{"formula": "*SiH₂Br₂ → *SiH₂Br + *Br over W(110)", "xc": "harmonic transition-state theory on rev-vdW-DF2", "remark": "this method missed its lab check on barriers; it probably has a faster way to split; further bonds break past the saddle", "log10 of the forward rate constant in s⁻¹ at 200 °C": 12.0, "log10 of the forward rate constant in s⁻¹ at 300 °C": 12.1, "log10 of the forward rate constant in s⁻¹ at 400 °C": 12.3, "log10(k_rev/s⁻¹) at 300 °C, per site at unit coverages": 3.5, "log10 of the reactive sticking probability at 300 °C": 0.0}
{"formula": "Ta₂B (ditantalum boride)", "sg": "I4/mcm", "xc": "rev-vdW-DF2", "remark": "has imaginary modes", "top of the phonon spectrum, neglecting LO/TO splitting [cm⁻¹]": 561, "zero-point energy [eV atom⁻¹]": 0.048, "lattice vibrational entropy at T = 298 K per mol of formula units [J/(mol K)]": 79.5}